DFT results

bare monoclinic HfO2(001), F atom (bonded to N; one of 2 alike) of intact adsorbed NF3, coverage 0.95 per nm² by r2SCAN ΔSCF on r2SCAN+rVV10 geometries (remark: its lab check passed, but had no case like this; the surface is metastable, as it has a lower form; at best metastable, as a reacted form is lower; less sure, as electrons probably drifted into a level that the hole pulls down) => E<sub>B</sub>(F 1s) (adsorbate-free surface E<sub>vac</sub> = 0, calibrated to one experimental line) 694.47 eV